Calculated properties

According to GGA-PBE, Zr2TiSiO8 [Cmmm, #65] (under uniaxial strain of -3% in the [100] direction, other dimensions fixed) has an average nearest-neighbour interatomic distance of 1.872 Å, a distance from silicon to the closest atom in its first coordination shell of 1.764 Å and a longest Si bond length in the first coordination shell of 1.863 Å. When CaMnO3 (perovskite, Pnma) is measured, the ordered moment is 2.7 μB (for Mn, 97% of Mn as Mn4+). At the DFT-LDA level, calcium manganite [P63/mmc, #194] (remark: not the ground state) shows a largest atomic spin magnetic moment of 2.514 μB.